Crystal, System, Method, Remark, Result
the gas-phase reaction Mg(NMe2)2 → MgH(NMe2) + MeN=CH2, -, CCSD(T)//PBE0-D3(BJ), not checked against measurements, ΔH(298 K) of reaction 132.4 kJ/mol
gas-phase reaction AlHBr2 → AlHBr + Br, -, PBE0-D3(BJ), not checked against measurements, "enthalpy change for the reaction at 298 K 409.7 kJ/mol; reaction entropy change, ΔS_r, at 298 K and 1 bar 134 J/(mol K)"
gas-phase silylation Ir(MeCp)(cod) + SiH4 → Ir(SiH3)(cod) + MeCpH, "MeCpH: 1-methylcyclopentadiene, cod: 1,5-cyclooctadiene", PBE0-D3(BJ)//ωB97X-D3(BJ), not checked against measurements, molar reaction enthalpy Δ_rH at T = 298 K 193.0 kJ/mol
gas-phase reaction HCOOH → COOH + H, -, PBE0-D3(BJ), not checked against measurements, "enthalpy change for the reaction at 298 K 398.0 kJ/mol; reaction entropy change, ΔS_r, at 298 K and 1 bar 118 J/(mol K)"
gas-phase reaction Al(CH3CH(CH2)CH3)2(hfac) → AlH(CH3CH(CH2)CH3)(hfac) + CH3C(CH2)CH3, hfac: hexafluoroacetylacetonate, PBE0-D3(BJ), not checked against measurements, "enthalpy change for the reaction at 298 K 115.3 kJ/mol; reaction entropy change, ΔS_r, at 298 K and 1 bar 186 J/(mol K)"
"Cu(dmap)2 + H → Cu(CH₃N(CH₃)CHCH(CH₃)O)(dmap) + H₂ (abstraction, gas phase)", dmap: 1-dimethylamino-2-propoxide, ωB97M-V//ωB97X-D3(BJ), this method missed its lab check on transition metals' reaction enthalpies, "molar reaction enthalpy Δ_rH at T = 298 K -71.5 kJ/mol; reaction Gibbs free energy (T = 100 °C, p = 1 bar) -82.3 kJ/mol; reaction Gibbs free energy (T = 200 °C, p = 1 bar) -84.8 kJ/mol; reaction Gibbs free energy (T = 300 °C, p = 1 bar) -87.4 kJ/mol; reaction Gibbs free energy (T = 400 °C, p = 1 bar) -89.9 kJ/mol"
gas-phase reaction Ga(NHtBu)3 → Ga(NH2)(NHtBu)2 + Me2C=CH2, -, PBE0-D3(BJ), not checked against measurements, "ΔH(298 K) of reaction 67.5 kJ/mol; ΔS(298 K, 1 bar) for the reaction 202 J/(mol K)"
gas-phase reaction Hf(CH3O)(MeCp)2(CH3) + SiH3NHSiH3 → Hf(N(SiH3)2)(CH3O)(MeCp)(CH3) + MeCpH, second reactant: a molecular model of an imide bridge; surface modeled: silicon nitride; MeCpH: 1-methylcyclopentadiene, PW6B95-D3(BJ)//ωB97X-D3(BJ), not checked against measurements, molar reaction enthalpy Δ_rH at T = 298 K 48.5 kJ/mol
gas-phase reaction CH3CH(CH3)NCCHNC(CH3)CH3 → CH3C(CH3)NCHCNH + CH3CHCH2, -, PBE0-D3(BJ), not checked against measurements, "enthalpy change for the reaction at 298 K 96.6 kJ/mol; reaction entropy change, ΔS_r, at 298 K and 1 bar 179 J/(mol K)"
protonolysis reaction AlF₃ + HN(CH₃)₂ → Al(N(CH₃)₂)F₂ + HF in the gas phase, -, PBE0-D3(BJ)//ωB97X-D3(BJ), -, molar reaction enthalpy Δ_rH at T = 298 K 74.0 kJ/mol
vapor-phase SiH₂ insertion into a bond of SiH₄ producing Si₂H₆, -, PBE0-D3(BJ)//ωB97X-D3(BJ), -, molar reaction enthalpy Δ_rH at T = 298 K -247.2 kJ/mol
gas-phase ligand exchange Ru(C2H5)Cp(CO)2 + AlH3 → RuH(C2H5)(CO)2 + AlH2Cp, -, r2SCAN-D4//ωB97X-D3(BJ) (ωB97X-V for some structures), not checked against measurements, molar reaction enthalpy Δ_rH at T = 298 K 88.0 kJ/mol
the gas-phase reaction Zn(N(CH3)2)(C2H5) → Zn(C2H5) + N(CH3)2, -, ωB97M-V//PBE0-D3(BJ), not checked against measurements, enthalpy change for the reaction at 298 K 282.9 kJ/mol
gas-phase reaction Rh(C5Me5)(cod) + H2 → RhH(cod) + C5Me5H, "cod: 1,5-cyclooctadiene", r2SCAN-D4//PBE0-D3(BJ), not checked against measurements, ΔH(298 K) of reaction 215.9 kJ/mol
gas-phase reaction Al(CH2CHCH2)(CH3)2 → Al(CH3) + CH3CH2CHCH2, -, PBE0-D3(BJ), not checked against measurements, "enthalpy change for the reaction at 298 K 170.2 kJ/mol; reaction entropy change, ΔS_r, at 298 K and 1 bar 135 J/(mol K)"
the gas-phase reaction AlH2(EtCp) → AlH2(CH3) + cyclo[C(CH2)CHCHCHCH], -, rev-vdW-DF2//PBE0-D3(BJ), not checked against measurements, enthalpy change for the reaction at 298 K 147.5 kJ/mol
the gas-phase reaction NbI4 → NbI3 + I, -, r2SCAN-D4//PBE0-D3(BJ), not checked against measurements, enthalpy change for the reaction at 298 K 278.4 kJ/mol
gas-phase reaction Al(CH2CHCH2)Cl2 → Al(CH2CHCH)Cl + HCl, -, r2SCAN+rVV10//PBE0-D3(BJ), not checked against measurements, enthalpy change for the reaction at 298 K 252.1 kJ/mol
ligand redistribution AlH(CH₃)₂(g) + SiCl₄(g) → AlH(CH₃)Cl(g) + SiCl₃CH₃(g), -, CCSD(T)//ωB97X-D3(BJ), not checked against measurements, molar reaction enthalpy Δ_rH at T = 298 K -101.2 kJ/mol
gas-phase reaction Ru(CH2CHCHCH2)(PhEt) → Ru(CH2CHCHCH2) + PhEt, PhEt: ethylbenzene, r2SCAN+rVV10//PBE0-D3(BJ), not checked against measurements, enthalpy change for the reaction at 298 K 322.6 kJ/mol
gas-phase reaction CoCp2 + HF → CoCpF + CpH, -, ωB97M-V//PBE0-D3(BJ), "not checked against measurements; unsure, as CCSD(T) disagrees; a ground state's spin is unsure", ΔH(298 K) of reaction 46.6 kJ/mol; Gibbs free energy of reaction at 298 K and 1 bar 30 kJ/mol; Gibbs free energy of reaction at 500 K and 1 bar 20 kJ/mol; Gibbs free energy of reaction at 700 K and 1 bar 10 kJ/mol
gas-phase reaction Al(N(CH3)2)2Br → Al(N(CH3)2)2 + Br, -, ωB97M-V//PBE0-D3(BJ), not checked against measurements, enthalpy change for the reaction at 298 K 443.6 kJ/mol
ligand redistribution CuI(g) + Si₂H₆(g) → CuH(g) + SiH₃SiH₂I(g), -, PW6B95-D3(BJ)//ωB97X-D3(BJ), not checked against measurements, molar reaction enthalpy Δ_rH at T = 298 K 85.0 kJ/mol
gas-phase reaction Cu(OtBu) → Cu(OH) + Me2C=CH2, -, PBE0-D3(BJ), not checked against measurements, "ΔH(298 K) of reaction 65.5 kJ/mol; ΔS(298 K, 1 bar) for the reaction 170 J/(mol K)"